Computed values

- V6PtCd intermetallic (Pm-3), with the lattice vectors of V6PtIn: r2SCAN average nearest-neighbor distance 2.435 Å, average of the 12 shortest interatomic distances from the Cd site 2.735 Å
- sodium chloride, (110)-plane biaxial strain: +2.4%, cell clamped out of plane: r2SCAN average nearest-neighbor distance 2.827 Å, shortest Cl–neighbor distance in the first coordination shell 2.827 Å, maximum distance from Cl to its first-shell neighbors 2.860 Å
- Al2TeSe4 (I4/m), +2% biaxial strain in the (001) plane, other dimensions held: r2SCAN average nearest-neighbor distance 2.476 Å, shortest Te–neighbor distance in the first coordination shell 2.847 Å, maximum distance from Te to its first-shell neighbors 2.847 Å
- zirconium vanadium boride Zr2VB4 (Immm), with the lattice vectors of Ta2VB4: r2SCAN average nearest-neighbor distance 1.969 Å, average of the 7 shortest interatomic distances from the Zr site 2.425 Å
- La3NOS2 (C2/m), shear strain of +1.5% between the [100] and [010] directions: r2SCAN average nearest-neighbor distance 2.507 Å, shortest La–neighbor distance in the first coordination shell 2.262 Å, maximum distance from La to its first-shell neighbors 2.485 Å
- strontium lead sulfide SrPb2S3 (P-3m1), with the lattice vectors of SrPb2Se3: r2SCAN average nearest-neighbor distance 3.105 Å, average of the 6 shortest interatomic distances from the S site 3.111 Å
- sodium gold oxide Na3AuO (Pm-3m), (001)-plane biaxial strain: +3%, cell clamped out of plane: r2SCAN average nearest-neighbor distance 2.492 Å, shortest O–neighbor distance in the first coordination shell 2.267 Å, maximum distance from O to its first-shell neighbors 2.335 Å
- lithium thiogallate (I-42d): HSE06 (remark: doubtful: two programs disagree under PBEsol) average nearest-neighbor distance 2.322 Å, unit-cell edge length a 5.574 Å, average of the 4 shortest interatomic distances from the Li site 2.428 Å